Computed values

Task: estimate the RPBE on r2SCAN geometries result for the (111) antiphase boundary in CuAu (space group P4/mmm, #123) (with a shift of 1/2[10-1]) (remark: the same calculation in r2SCAN missed its lab check).
Answer: fault energy 68.3 mJ/m²

Q: What does RPBE on r2SCAN geometries give for the (0001) I2 intrinsic stacking fault in Ti (space group P63/mmc, #194) (under 2% tensile biaxial strain in the plane) (remark: not checked against measurements)?
A: The fault energy is 314 mJ/m².

Q: What does LDA on r2SCAN geometries give for the (112) antiphase boundary in SiC (space group F-43m, #216) (after sliding sideways from the ideal structure, mean of two inequivalent boundaries) (remark: not checked against measurements; the two boundaries charge each other, so it depends on their spacing)?
A: The fault energy is 2544 mJ/m².

Q: What does PBEsol on r2SCAN geometries give for the I1 stacking fault on (0001) in Re (space group P63/mmc) (under 2% compressive biaxial strain in the plane) (remark: not checked against measurements)?
A: The fault energy is 72.6 mJ/m².

Task: estimate the DFT-r2SCAN result for the intrinsic (111) stacking fault in a random A1-type Ag0.917Al0.083 solid solution (without segregation) (remark: this method missed its lab check).
Answer: fault energy 6.2 mJ/m²

Q: What does LDA on r2SCAN geometries give for the (110) antiphase boundary in AlSb (space group F-43m, #216) (with 10×10²⁰ free holes per cm³) (remark: not checked against measurements)?
A: The fault energy is 353 mJ/m².

Q: What does PBEsol on r2SCAN geometries give for the extrinsic SF on (111) in BeSe (space group F-43m, #216) (remark: not checked against measurements)?
A: The fault energy is 22.1 mJ/m².

Task: estimate the HSE06 on r2SCAN geometries result for the (110) antiphase boundary in BAs (space group F-43m, #216) (after sliding sideways from the ideal structure, with 10×10²⁰ free holes per cm³) (remark: not checked against measurements; the cell has little or no gap).
Answer: fault energy 322 mJ/m²

Q: What does DFT-r2SCAN give for the antiphase boundary on (110) in ZnTe (space group F-43m) (after sliding sideways from the ideal structure, under 3% tensile strain along the plane's normal, counting the work against that constant stress) (remark: not checked against measurements)?
A: The fault energy is 1155 mJ/m².

Task: estimate the DFT-r2SCAN result for the CTB on (111) in AlAs (space group F-43m, #216) (a rotation twin, under 2% compressive biaxial strain in the plane) (remark: not checked against measurements).
Answer: fault energy 6.8 mJ/m²

Task: estimate the DFT-r2SCAN result for the complex stacking fault lying in the (111) plane of Al3Sc (space group Pm-3m, #221) (with a shift of 1/6[11-2]) (remark: this method missed its lab check).
Answer: fault energy 572 mJ/m²

Q: What does LDA on r2SCAN geometries give for the I1-type BSF on (0001) in CdS (space group P63mc, #186) (under 2% tensile biaxial strain in the plane) (remark: not checked against measurements)?
A: The fault energy is 4.3 mJ/m².

Q: What does DFT-r2SCAN give for the intrinsic SF on (111) in Ge (space group Fd-3m, #227)?
A: The fault energy is 77.8 mJ/m² and the fault energy before relaxation is 80.8 mJ/m².

Task: estimate the PBEsol on r2SCAN geometries result for the (111) intrinsic stacking fault in a zinc-blende Zn0.667Mg0.333Se random alloy (without segregation) (remark: the same calculation in r2SCAN missed its lab check).
Answer: fault energy 2.0 mJ/m²

Task: estimate the DFT-r2SCAN result for the (110) antiphase boundary in RuGa (space group Pm-3m, #221) (with a shift of 1/2[1-11], after sliding sideways from the ideal structure) (remark: this method missed its lab check).
Answer: fault energy 362 mJ/m²

Task: estimate the LDA on r2SCAN geometries result for the extrinsic SF on (0001) in GaP (space group P63mc, #186) (remark: not checked against measurements).
Answer: fault energy -71.8 mJ/m²